DFT results

Compound  Symmetry  System  Functional  Remark  Result
otherwise clean Si(001)-2×1, strained by −1.5% in its plane  -  reaction SiH2Cl* → SiHCl* + H* (decomposition of an adsorbed fragment; the group's H moves to a surface Si atom that is three or more bonds from its site, and its Si atom bonds to a surface Si atom that is two bonds from its site) at the two atoms of one dimer (Si-SiH2Cl and Si-Cl), 2.29 nm² cell  RPBE//r2SCAN+rVV10  r2SCAN+rVV10 missed its lab check on barriers; a lower path may exist  activation energy 1.68 eV; activation energy of the reverse reaction 2.35 eV
Rh80B20 with an amorphous structure  -  melt-quenched  r2SCAN on PBEsol geometries  a learned potential made the glass  rough relative contribution of rhodium to the PDOS at the Fermi level 100 %; rough relative contribution of boron to the PDOS at the Fermi level 0.0 %
amorphous phase of In-Ga-Zn-O with 2:1:2 cation stoichiometry  -  O atom (bonded to 1 In, 1 Ga and 2 Zn; 3.98 Å from the defect) at interstitial H (charge -1; as H on metal; nearest metals In at 1.8 Å, In at 2.0 Å, In at 3.0 Å, Ga at 3.0 Å and Zn at 3.2 Å)  DFT (r2SCAN)  not checked against measurements; a learned potential made the glass; usually not the lowest form at this charge; without the cell's charged background, about 0.2 eV higher per unit of positive charge; with the core hole its sign may differ  O 1s binding energy shift without final-state effects, relative to the O average in the defect-free film -0.02 eV; initial-state O 1s core-level shift (CLS) from the same atom's binding energy in the pristine structure -0.08 eV
disordered fcc Al0.917Ge0.083 alloy  -  -  DFT (r2SCAN)  -  a-axis length 4.008 Å; average Al-Al bond length, d_avg 2.831 Å; average Al-Ge bond length, d_avg 2.849 Å; average Ge-Ge bond length, d_avg 2.911 Å
(101) surface of α-cristobalite (SiO2) with 4.9 F nm⁻²  -  recoil ejection of O from the surface, kick 50° from the outward normal at a random open azimuth to the O atom, which has 2 O-Si bonds to the surface and lies 1.42 Å below the highest atom, 1.63 nm² cell at 0 K, one trajectory after a recoil of 14.05 eV  r2SCAN molecular dynamics  -  outward normal displacement of O at t = 136.83 fs 3.52 Å; outward normal displacement of O at t = 163.83 fs 4.03 Å
bare (-111) surface of monoclinic HfO2  -  etch step CH3Cl(g) → CH3 (on 1 O) + Cl (on 1 Hf) (CH3Cl breaking its C-Cl bond), 1.31 nm² cell  ωB97M-V//r2SCAN+rVV10  not checked against measurements  forward activation barrier starting from the adsorbed reactant 1.46 eV; relative energy of the transition state, with the separated reactants as zero 0.66 eV; activation energy of the reverse reaction 2.68 eV; Ea,overall (largest rise from any state to a later one) 1.46 eV
Si–N bond-breaking reaction between HF2⁻ and a cluster mimicking silicon nitride (SiF3-NH2) under aqueous conditions  -  3 further explicit waters, etchant at 1 mol/L, associative path  LC-ωPBE-D3(BJ)/SMD//B3LYP-D4  this method missed its lab check; another path, with a much lower barrier, may be taken instead; ωB97M-V's Si-N barriers are far below those from measured etch rates  Gibbs free energy barrier at 25 °C (largest rise from the reactants or any preceding minimum) 54.0 kJ mol⁻¹; log10(k_Eyring/s⁻¹) per bond at 25 °C with 1 mol/L etchant 3.3
4H-silicon carbide  -  N–B complex (N_C–B_C), 4H polytype, charge +1, spin 1/2, on the hexagonal site of C and the quasi-cubic site of C, about C1 symmetry, nucleus: Si with 3 C at 1.89 to 1.90 Å and 1 B at 1.92 Å, 1.92 Å from the atom with the most spin  PBEsol on HSE06 geometries  -  spin density integrated over the atom's Voronoi cell 0.006 electrons
single Ir atom on free-standing monolayer 1H-WS2 with a single W vacancy  -  -  RPBE on r2SCAN+rVV10 geometries  the same calculation in r2SCAN+rVV10 missed its lab check; a lower path may be missing  transition-state energy for penetration relative to the free atom -8.54 eV; relative energy of the pass-through transition state (zero: adatom on pristine sheet) -6.48 eV
amorphous indium-zinc oxide (1:5 In:Zn)  -  In atom (bonded to 5 O; 3.55 Å from the defect) at an O vacancy holding two H (charge 0; as two H on metals; the missing O was bonded to 3 In; nearest metals In at 2.0 Å, In at 2.3 Å, In at 2.8 Å, Zn at 3.5 Å and Zn at 3.6 Å)  DFT (r2SCAN)  not checked against measurements; a learned potential made the glass; with the core hole its sign may differ  In 1s binding energy shift without final-state effects, relative to the In average in the defect-free film -0.10 eV; initial-state In 1s core-level shift (CLS) from the same atom's binding energy in the pristine structure 0.01 eV
hexagonal YRhSn  No. 189  r2SCAN structure  LAK + Boltzmann transport with a constant relaxation time  the same calculation in r2SCAN missed its lab check on Hall coefficients for a constant mean free path; a component's sign depends on the scattering that is assumed; so anisotropic that a polycrystal's value can lie far from the mean  normal Hall coefficient at 295 K (low field along a, negative for n-type conduction) 1.43 ×10⁻¹⁰ m³/C; low-field ordinary RH (295 K, H ∥ c) 12.5 ×10⁻¹⁰ m³/C; 295 K ordinary Hall coeff. (low field, avg. over directions, − for electrons, + for holes) 5.12 ×10⁻¹⁰ m³/C
WF6 adsorbate on a clean amorphous InGaZnO4 substrate  -  coverage 0.86 per nm², intact  RPBE-D3//r2SCAN+rVV10  not checked against measurements; partly dissociated, with a bond stretched by over 18%; one small patch, and a learned potential made the glass; a bond of the surface opens  adsorption energy, negative when adsorption is favourable -1.50 eV
atomic H adsorbed on Mo(321) precovered with 10.8 H per nm²  -  1.67 nm² cell  r2SCAN+rVV10//rev-vdW-DF2  the same calculation in rev-vdW-DF2 missed its lab check on clean surfaces; the clean surface's cell may differ in width  adsorption energy difference from the bare surface (positive if weaker) 0.40 eV
RhB  P63/mmc  -  rev-vdW-DF2  not checked against measurements  Gibbs formation energy at 200 °C, harmonic phonons -0.406 eV/atom; Gibbs formation energy at 300 °C, harmonic phonons -0.409 eV/atom; Gibbs formation energy at 400 °C, harmonic phonons -0.413 eV/atom
Si on S's site in free-standing monolayer 1T-HfS2  -  -  rev-vdW-DF2  a shallow level, mostly set by the cell's size; depends on the cell's size; one charge is never the lowest in HSE06 (negative U); such values missed their lab check  trap level Et − Ev (+2/+1) 0.66 eV; trap depth Ec − Et (+2/+1) 0.57 eV; (+2/+1) charge transition level relative to the vacuum level -5.86 eV
gas-phase ion-pair dissociation e⁻ + CFClBrI → CFClBr⁺ + I⁻ + e⁻  -  -  PBE0-D3(BJ)//ωB97X-D3(BJ)  not checked against measurements  thermodynamic energy threshold E_thr at 0 K 6.93 eV
one S atom replacing one Al atom 1.1 Å under the Al-terminated (110) face of Al3Ta  -  S relaxes off the site  rev-vdW-DF2  this method missed its lab check on pure metals  formation energy of substitutional S on the Al site relative to H2S(g) − H2(g) and Al(s) 0.46 eV; energy of the impurity at this site relative to the same kind of site 4.0 Å deep (negative means more stable here) -0.74 eV
the reaction Ni(CH3NC(CH3)NCH2)* → Ni* + CH3NC(CH3)NCH2* on Ni(111)  -  -  optB88-vdW//rev-vdW-DF2  the same calculation in rev-vdW-DF2 missed its lab check  reaction barrier measured from the adsorbed reactant 0.34 eV
m-zirconium dioxide  -  N interstitial defect (N_i), in its lowest form at each charge  DD-r2SCAN  the supercell may bias an open shell's anisotropy; not checked against measurements  lowest principal elastic dipole moment at charge +2 and EF = Ev (positive sign: defect expands the lattice) 2.3 eV; middle of the three eigenvalues of the elastic dipole P, charge state q = +2, Fermi level pinned at the VBM, P > 0 for expansion 6.2 eV; largest principal value of the elastic dipole tensor in charge state +2 with the Fermi level at the VBM (positive for lattice expansion) 11.2 eV
B at the Σ3 (111)[1-10] symmetric tilt grain boundary in bcc W  -  interstitial, 5.75 solute atoms per nm²  LAK + Landauer transport  the same calculation in r2SCAN missed its lab check on pure metals' clean boundaries; may not be converged  added area-specific resistance vs. the undoped boundary 0.48 fΩ m²; specific resistance 2.15 fΩ m²; electron reflection coefficient R (mean) 61.3 %; Landauer conductance per unit area 0.2851 ×10¹⁵ S/m²
the gas-phase dissociative ionization e⁻ + Zn(NCO) → Zn + NCO⁺ + 2 e⁻  -  -  CCSD(T)//ωB97X-D3(BJ)  not checked against measurements  thermodynamic energy threshold E_thr at 0 K 13.70 eV
an adlayer of CO on Mo/Si-terminated tetragonal MoSi2(110)  -  1.25 nm² cell  optB88-vdW//rev-vdW-DF2  not checked against measurements; a forced packing, past saturation  mean adsorption energy per adsorbate at 12.0 per nm² (negative values mean binding) -1.07 eV; mean adsorption energy per adsorbate at 13.6 per nm² (negative values mean binding) -0.86 eV; mean adsorption energy per adsorbate at 16.8 per nm² (negative values mean binding) -0.51 eV
HfCl4 adsorbate on a clean amorphous Al2O3 substrate  -  coverage 0.90 per nm², reacted: split into HfCl3 (on Al and O) and Cl (on Al), 1 Hf-Cl bond opened  rev-vdW-DF2//r2SCAN+rVV10  not checked against measurements; one small patch, and a learned potential made the glass; other products may be lower  reactive adsorption energy relative to the gas-phase molecule (negative = exothermic) -2.87 eV
HCO adsorbed on Ir(111) already carrying 13.6 F adatoms per square nanometre  -  1.03 nm² cell  rev-vdW-DF2  -  shortest C–Ir bond length between adsorbate and surface 2.00 Å; shortest O–Ir bond length between adsorbate and surface 2.11 Å; C–H bond length in the adsorbate 1.11 Å; C–O bond length in the adsorbate 1.25 Å